First-principles data

RPBE//r2SCAN+rVV10 predicts that an inhibitor layer of N,N-dimethylaniline (bound by PhNMe2 → C8H10N* + ½ H2) on bare Cu(111) (1.48 nm² cell) (remark: r2SCAN+rVV10 missed its lab check on layers' densities and losses; the full layer is unfavourable at 200 °C and 100 Pa; this layer may not form) has a reaction energy per added molecule from 1.3 to 2 per nm² of 1.57 eV and a reaction energy per added molecule from 2 to 2.7 per nm² of 1.61 eV.
optB88-vdW on rev-vdW-DF2 geometries gives an ordered monolayer of the alcohol C4H10O (R-OH → RO* + ½ H2, R = butyl) on bare W(110) (remark: not checked against measurements; a small difference, which magnifies errors) a differential reaction energy per molecule from 3.54 to 4.04 molecules/nm² (negative = favorable) of -1.6 eV and a differential reaction energy per molecule from 4.04 to 4.72 molecules/nm² (negative = favorable) of -1.1 eV.